Relaxed structures from a DFT study of interstitial Na at the 30° Shockley partial in C (Fd-3m)

They can include metastable forms and reference structures, such as a clean host or a free molecule. Learned potentials proposed many of the starting structures, and made any amorphous part.

The host after the guest has left (C576), relaxed in r2SCAN:
576
Lattice="13.4648 -12.3769 0.6472 12.7765 12.3769 -0.4994 0 0 10.0687" pbc="T T T"
C 15.178 3.867 -0.063
C 7.869 4.343 -0.125
C 16.618 4.392 -0.099
C 7.875 5.9 -0.119
C 16.612 5.919 -0.096
C 9.346 6.417 -0.062
C 18.057 6.434 -0.139
C 9.402 1.778 -0.019
C 10.848 2.307 -0.017
C 10.818 3.847 -0.044
C 12.271 4.366 -0.039
C 12.265 5.906 -0.036
C 13.717 6.422 -0.041
C 9.367 7.967 -0.025
C 13.729 7.962 -0.017
C 10.836 8.48 0.006
C 15.176 8.473 -0.034
C 15.199 10.012 0.006
C 8.113 -0.293 0.132
C 9.505 0.235 0.072
C 10.877 10.025 0.065
C 12.342 10.545 0.069
C 8.139 -1.855 0.2
C 18.405 -4.344 0.319
C 6.737 -3.942 0.306
C 6.734 -2.455 0.3
C 5.283 -4.428 0.37
C 19.897 -3.856 0.496
C 3.854 -1.858 0.476
C 3.886 -0.279 0.569
C 2.505 0.254 0.636
C 19.995 -2.35 0.658
C 21.418 -1.793 0.726
C 25.88 -0.263 0.786
C 24.457 0.263 0.825
C 2.63 1.819 0.752
C 4.131 2.321 0.814
C 21.515 -0.234 0.905
C 4.165 3.869 0.875
C 21.665 2.381 0.985
C 21.681 3.907 0.999
C 5.649 4.362 0.997
C 18.928 -1.673 1.099
C 20.229 1.898 1.082
C 17.37 2.345 1.143
C 17.35 3.882 1.136
C 18.788 4.411 1.086
C 18.784 5.931 1.092
C 7.141 6.433 1.115
C 6.026 -0.437 1.204
C 18.881 -0.186 1.167
C 15.995 0.277 1.234
C 7.183 1.744 1.164
C 15.941 1.818 1.199
C 8.641 2.29 1.199
C 13.032 2.315 1.241
C 8.614 3.836 1.165
C 13.004 3.855 1.22
C 10.077 4.359 1.2
C 14.449 4.374 1.203
C 10.074 5.905 1.205
C 14.442 5.91 1.205
C 11.537 6.421 1.226
C 15.888 6.427 1.18
C 15.894 7.957 1.198
C 17.573 -2.279 1.323
C 14.631 -1.793 1.337
C 14.565 -0.25 1.281
C 11.651 0.251 1.316
C 11.59 1.794 1.258
C 11.552 7.965 1.256
C 13.011 8.48 1.259
C 13.045 10.024 1.307
C 14.498 10.54 1.297
C 11.746 -10.545 1.395
C 13.206 -10.027 1.395
C 13.24 -8.483 1.431
C 14.705 -7.97 1.448
C 11.787 -4.376 1.436
C 13.233 -3.857 1.418
C 13.191 -2.315 1.369
C 10.281 -1.817 1.404
C 10.222 -0.274 1.35
C 7.345 0.202 1.353
C 20.215 0.419 1.421
C 10.35 -7.963 1.466
C 10.354 -6.429 1.473
C 14.717 -6.424 1.46
C 7.457 -5.938 1.549
C 11.801 -5.914 1.451
C 16.184 -5.908 1.492
C 7.451 -4.418 1.548
C 16.176 -4.358 1.465
C 8.885 -3.884 1.487
C 17.644 -3.825 1.497
C 8.857 -2.346 1.456
C 6.01 -1.909 1.55
C 19.131 -6.446 1.649
C 4.561 -3.915 1.656
C 4.575 -2.392 1.675
C 20.63 -4.387 1.801
C 4.739 0.215 1.801
C 22.105 -3.882 1.882
C 1.785 -0.268 1.878
C 0.365 0.26 1.918
C 22.143 -2.337 1.97
C 23.628 -1.827 1.991
C 23.739 -0.261 2.076
C 22.351 0.263 2.133
C 4.866 1.768 2.069
C 22.383 1.846 2.201
C 6.387 2.247 2.316
C 19.5 2.448 2.324
C 6.39 3.824 2.307
C 19.502 3.935 2.329
C 20.958 4.42 2.279
C 18.098 0.31 2.421
C 18.085 1.859 2.392
C 7.867 4.348 2.391
C 16.622 4.386 2.414
C 7.871 5.911 2.4
C 16.614 5.917 2.418
C 18.059 6.432 2.377
C 16.708 -0.227 2.504
C 13.827 0.261 2.541
C 9.393 1.776 2.5
C 13.772 1.804 2.5
C 10.845 2.304 2.5
C 15.208 2.326 2.467
C 10.816 3.846 2.471
C 15.181 3.864 2.451
C 12.27 4.365 2.476
C 12.265 5.907 2.479
C 9.343 6.423 2.457
C 13.718 6.423 2.474
C 9.359 7.975 2.497
C 13.731 7.964 2.498
C 10.83 8.483 2.526
C 15.181 8.476 2.48
C 15.212 10.018 2.519
C 13.912 -10.549 2.641
C 15.37 -2.305 2.61
C 12.451 -1.804 2.623
C 16.802 -1.769 2.572
C 12.396 -0.26 2.574
C 9.465 0.236 2.601
C 10.864 10.028 2.587
C 12.334 10.546 2.589
C 11.044 -10.02 2.678
C 15.387 -10.031 2.664
C 11.069 -8.479 2.707
C 15.426 -8.487 2.71
C 12.521 -7.967 2.698
C 12.529 -6.426 2.707
C 9.628 -5.921 2.743
C 13.985 -5.911 2.709
C 9.616 -4.389 2.732
C 13.971 -4.369 2.689
C 11.054 -3.866 2.695
C 15.425 -3.847 2.691
C 11.019 -2.326 2.658
C 8.116 -1.837 2.722
C 8.022 -0.302 2.659
C 16.904 -7.98 2.763
C 8.184 -6.44 2.784
C 16.919 -6.425 2.779
C 6.718 -3.9 2.827
C 6.701 -2.355 2.821
C 18.395 -5.911 2.86
C 5.28 -4.42 2.887
C 18.403 -4.341 2.85
C 19.895 -3.847 3.045
C 3.889 -1.857 2.988
C 3.99 -0.299 3.072
C 2.552 0.249 3.134
C 20.247 0.418 3.132
C 19.996 -2.35 3.288
C 21.422 -1.794 3.261
C 25.87 -0.262 3.314
C 2.641 1.815 3.263
C 4.136 2.313 3.326
C 21.562 -0.236 3.363
C 24.447 0.264 3.355
C 4.168 3.866 3.389
C 20.245 1.895 3.507
C 21.67 2.386 3.485
C 21.683 3.909 3.512
C 5.651 4.36 3.514
C 18.921 -0.178 3.636
C 18.787 4.414 3.613
C 18.784 5.932 3.616
C 7.14 6.435 3.642
C 18.933 -1.66 3.71
C 7.161 1.735 3.69
C 15.936 1.822 3.723
C 8.634 2.281 3.716
C 17.364 2.355 3.668
C 8.612 3.827 3.679
C 13.004 3.855 3.735
C 17.347 3.887 3.659
C 10.078 4.354 3.715
C 14.449 4.374 3.717
C 10.077 5.901 3.719
C 14.442 5.91 3.72
C 11.539 6.419 3.74
C 15.887 6.425 3.695
C 15.892 7.955 3.714
C 14.557 -0.248 3.807
C 11.654 0.251 3.823
C 15.982 0.279 3.764
C 11.592 1.794 3.771
C 13.032 2.315 3.755
C 11.556 7.963 3.769
C 13.015 8.479 3.772
C 13.052 10.023 3.817
C 14.504 10.539 3.807
C 11.743 -10.545 3.917
C 13.204 -10.026 3.915
C 13.239 -8.483 3.95
C 13.229 -3.857 3.935
C 13.184 -2.315 3.887
C 17.566 -2.272 3.868
C 10.283 -1.817 3.914
C 14.618 -1.793 3.858
C 10.229 -0.272 3.856
C 7.268 0.2 3.937
C 10.35 -7.961 3.982
C 14.704 -7.969 3.966
C 10.354 -6.429 3.99
C 14.716 -6.424 3.978
C 11.8 -5.914 3.969
C 16.183 -5.907 4.011
C 11.785 -4.376 3.953
C 16.173 -4.357 3.987
C 8.886 -3.884 3.997
C 17.643 -3.82 4.027
C 8.859 -2.347 3.966
C 7.457 -5.938 4.059
C 7.451 -4.418 4.055
C 19.131 -6.445 4.169
C 4.556 -3.918 4.178
C 4.565 -2.399 4.21
C 5.983 -1.905 4.16
C 20.626 -4.37 4.351
C 22.101 -3.876 4.413
C 1.797 -0.269 4.383
C 4.658 0.221 4.384
C 0.377 0.26 4.424
C 22.124 -2.327 4.518
C 23.615 -1.82 4.521
C 5.968 -0.433 4.527
C 23.69 -0.254 4.608
C 4.844 1.776 4.597
C 22.242 0.286 4.664
C 22.347 1.847 4.722
C 6.38 2.256 4.835
C 19.529 2.352 4.839
C 6.388 3.821 4.824
C 19.52 3.896 4.843
C 20.96 4.413 4.796
C 18.174 0.334 4.936
C 18.099 1.855 4.907
C 7.871 4.336 4.903
C 16.616 4.394 4.93
C 7.881 5.885 4.91
C 16.611 5.92 4.934
C 18.057 6.434 4.894
C 16.734 -0.223 5.013
C 9.402 1.777 5.013
C 13.766 1.806 5.017
C 10.848 2.306 5.015
C 15.199 2.332 4.984
C 10.819 3.846 4.988
C 15.177 3.868 4.968
C 12.271 4.365 4.992
C 12.266 5.905 4.996
C 9.351 6.411 4.968
C 13.718 6.422 4.991
C 9.376 7.963 5.009
C 13.73 7.961 5.015
C 10.844 8.479 5.037
C 15.177 8.473 4.998
C 15.2 10.012 5.038
C 15.354 -2.301 5.126
C 12.441 -1.803 5.14
C 16.787 -1.769 5.092
C 12.385 -0.259 5.091
C 9.505 0.234 5.104
C 13.813 0.263 5.059
C 10.893 10.026 5.095
C 12.35 10.544 5.096
C 13.917 -10.549 5.155
C 11.031 -10.024 5.197
C 15.39 -10.033 5.178
C 11.063 -8.481 5.225
C 15.428 -8.488 5.225
C 12.518 -7.969 5.216
C 12.526 -6.428 5.225
C 13.982 -5.912 5.226
C 9.613 -4.388 5.249
C 13.966 -4.37 5.206
C 11.05 -3.866 5.212
C 15.417 -3.847 5.209
C 11.012 -2.325 5.175
C 8.139 -1.855 5.234
C 8.113 -0.294 5.165
C 16.904 -7.984 5.279
C 8.182 -6.438 5.301
C 16.918 -6.427 5.296
C 9.626 -5.921 5.26
C 6.737 -3.942 5.34
C 6.734 -2.455 5.334
C 18.395 -5.914 5.381
C 5.282 -4.428 5.403
C 18.401 -4.335 5.381
C 3.855 -1.858 5.508
C 19.899 -3.851 5.632
C 3.886 -0.28 5.602
C 2.505 0.253 5.669
C 21.434 -1.781 5.849
C 25.883 -0.263 5.818
C 2.63 1.818 5.785
C 4.13 2.318 5.848
C 24.46 0.265 5.859
C 4.164 3.864 5.908
C 21.514 -0.225 5.955
C 21.663 2.385 6.022
C 21.681 3.909 6.034
C 5.649 4.352 6.031
C 20.224 1.907 6.117
C 18.786 4.417 6.121
C 18.783 5.934 6.126
C 7.161 6.385 6.145
C 6.026 -0.437 6.238
C 18.821 -0.124 6.227
C 7.184 1.742 6.198
C 15.93 1.83 6.233
C 8.642 2.286 6.232
C 17.356 2.374 6.178
C 8.617 3.828 6.197
C 17.343 3.896 6.169
C 10.08 4.354 6.233
C 14.448 4.375 6.236
C 10.08 5.899 6.237
C 14.442 5.911 6.238
C 15.888 6.427 6.213
C 15.894 7.957 6.231
C 20.047 -2.377 6.251
C 14.55 -0.244 6.316
C 11.649 0.252 6.349
C 15.974 0.29 6.271
C 11.589 1.794 6.291
C 13.03 2.316 6.275
C 13.003 3.855 6.253
C 11.541 6.418 6.258
C 11.56 7.962 6.288
C 13.016 8.478 6.292
C 13.052 10.023 6.339
C 14.502 10.539 6.33
C 11.747 -10.544 6.43
C 13.206 -10.027 6.429
C 13.175 -2.314 6.402
C 17.472 -2.265 6.383
C 10.28 -1.817 6.438
C 14.6 -1.791 6.372
C 10.221 -0.273 6.384
C 7.346 0.201 6.387
C 13.239 -8.484 6.466
C 10.349 -7.962 6.501
C 14.703 -7.971 6.482
C 10.353 -6.429 6.507
C 14.713 -6.427 6.495
C 11.799 -5.914 6.486
C 16.178 -5.911 6.528
C 11.783 -4.376 6.47
C 16.161 -4.362 6.504
C 8.885 -3.883 6.521
C 13.225 -3.857 6.452
C 17.618 -3.825 6.541
C 8.857 -2.346 6.489
C 20.199 0.43 6.46
C 7.457 -5.936 6.584
C 7.451 -4.417 6.582
C 6.01 -1.91 6.584
C 18.781 -1.584 6.563
C 19.134 -6.465 6.683
C 4.561 -3.915 6.69
C 4.575 -2.392 6.709
C 20.655 -4.482 6.841
C 4.739 0.214 6.835
C 22.139 -3.906 6.916
C 1.786 -0.269 6.912
C 22.244 -2.335 7.01
C 23.678 -1.831 7.023
C 0.367 0.26 6.952
C 23.748 -0.258 7.109
C 4.866 1.765 7.103
C 22.357 0.27 7.167
C 22.386 1.85 7.236
C 6.392 3.816 7.342
C 20.958 4.424 7.314
C 18.064 1.903 7.429
C 6.388 2.243 7.351
C 19.495 2.459 7.36
C 19.502 3.942 7.365
C 7.874 4.333 7.428
C 7.883 5.881 7.434
C 18.059 6.434 7.412
C 16.68 -0.204 7.538
C 18.063 0.399 7.451
C 9.394 1.776 7.535
C 13.768 1.807 7.536
C 10.845 2.304 7.535
C 15.202 2.333 7.504
C 10.817 3.844 7.507
C 15.178 3.869 7.487
C 12.271 4.365 7.511
C 16.619 4.393 7.451
C 12.266 5.905 7.514
C 16.612 5.921 7.454
C 9.353 6.409 7.491
C 13.719 6.423 7.51
C 9.379 7.96 7.529
C 13.732 7.963 7.533
C 15.182 8.476 7.515
C 15.318 -2.302 7.649
C 16.71 -1.775 7.6
C 12.392 -0.258 7.61
C 9.465 0.237 7.637
C 13.819 0.265 7.578
C 10.846 8.477 7.56
C 10.896 10.025 7.621
C 15.213 10.017 7.555
C 12.349 10.543 7.625
C 13.913 -10.549 7.676
C 11.046 -10.018 7.712
C 15.387 -10.033 7.698
C 11.069 -8.478 7.742
C 15.426 -8.489 7.744
C 12.52 -7.967 7.733
C 12.527 -6.427 7.742
C 13.98 -5.913 7.744
C 13.962 -4.372 7.724
C 11.052 -3.866 7.73
C 15.408 -3.849 7.726
C 11.015 -2.325 7.694
C 12.444 -1.803 7.66
C 8.022 -0.302 7.694
C 16.903 -7.985 7.796
C 8.184 -6.437 7.819
C 16.918 -6.432 7.811
C 9.628 -5.92 7.778
C 9.615 -4.388 7.766
C 8.116 -1.836 7.757
C 18.395 -5.926 7.889
C 5.28 -4.418 7.922
C 18.41 -4.365 7.874
C 6.718 -3.899 7.862
C 20.137 -2.45 7.891
C 6.701 -2.354 7.855
C 3.889 -1.857 8.023
C 19.942 -3.936 8.054
C 3.99 -0.3 8.107
C 20.252 0.419 8.14
C 18.887 -1.637 8.193
C 2.552 0.248 8.169
C 21.502 -1.83 8.261
C 25.875 -0.263 8.349
C 2.641 1.813 8.297
C 21.569 -0.246 8.382
C 24.453 0.264 8.387
C 4.136 2.311 8.361
C 4.168 3.863 8.423
C 20.248 1.895 8.536
C 21.672 2.388 8.517
C 21.684 3.91 8.546
C 5.651 4.354 8.547
C 18.92 -0.171 8.579
C 18.786 4.417 8.65
C 7.161 1.735 8.726
C 17.359 2.369 8.708
C 8.612 3.826 8.719
C 17.344 3.894 8.7
C 18.784 5.934 8.652
C 7.149 6.414 8.667
C 15.887 6.426 8.732
C 17.57 -2.273 8.805
C 14.552 -0.245 8.846
C 15.976 0.287 8.799
C 11.591 1.794 8.808
C 15.932 1.829 8.761
C 8.635 2.281 8.754
C 13.031 2.316 8.792
C 13.004 3.855 8.772
C 10.079 4.353 8.753
C 14.448 4.375 8.754
C 10.078 5.898 8.757
C 14.441 5.91 8.757
C 11.54 6.417 8.778
C 11.559 7.961 8.807
C 15.892 7.955 8.751
C 13.016 8.478 8.81
C 14.505 10.539 8.846
C 13.205 -10.026 8.949
C 13.177 -2.314 8.929
C 14.604 -1.792 8.898
C 10.228 -0.272 8.893
C 11.653 0.252 8.86
C 13.054 10.022 8.857
C 11.745 -10.544 8.951
C 13.239 -8.483 8.984
C 10.351 -7.961 9.016
C 14.704 -7.97 9
C 10.354 -6.429 9.025
C 14.716 -6.424 9.011
C 11.8 -5.914 9.004
C 16.184 -5.909 9.042
C 11.784 -4.376 8.989
C 16.174 -4.357 9.012
C 8.886 -3.884 9.033
C 13.227 -3.857 8.972
C 17.65 -3.822 9.034
C 8.859 -2.346 9.002
C 10.282 -1.817 8.95
C 7.268 0.2 8.972
C 7.457 -5.937 9.094
C 7.451 -4.418 9.09
C 19.133 -6.457 9.199
C 4.556 -3.918 9.213
C 4.565 -2.399 9.246
C 5.983 -1.905 9.195
C 20.636 -4.411 9.348
C 22.114 -3.892 9.434
C 1.798 -0.269 9.419
C 4.658 0.221 9.419
C 22.163 -2.338 9.519
C 23.634 -1.827 9.545
C 0.377 0.26 9.459
C 5.968 -0.433 9.562
C 23.694 -0.257 9.637
C 4.844 1.777 9.632
C 22.244 0.283 9.689
C 22.348 1.845 9.752
C 20.961 4.412 9.83
C 18.2 0.301 9.938
C 18.112 1.837 9.929
C 6.38 2.257 9.871
C 19.535 2.344 9.87
C 6.387 3.824 9.861
C 19.522 3.893 9.877
C 16.754 -0.23 10.035
C 15.202 2.33 10.022
C 16.828 -1.766 10.089
C 12.387 -0.26 10.129
C 13.817 0.263 10.096
C 13.767 1.805 10.055
C 13.917 -10.549 10.19
C 11.032 -10.025 10.23
C 15.39 -10.033 10.213
C 13.971 -4.368 10.24
C 11.051 -3.866 10.248
C 15.428 -3.846 10.239
C 11.013 -2.325 10.213
C 15.377 -2.303 10.151
C 12.443 -1.804 10.179
C 11.064 -8.482 10.259
C 15.428 -8.488 10.26
C 12.519 -7.968 10.25
C 16.905 -7.983 10.312
C 8.182 -6.439 10.336
C 12.528 -6.427 10.259
C 16.92 -6.427 10.327
C 9.626 -5.921 10.295
C 13.985 -5.911 10.261
C 9.613 -4.388 10.284
C 18.395 -5.915 10.406
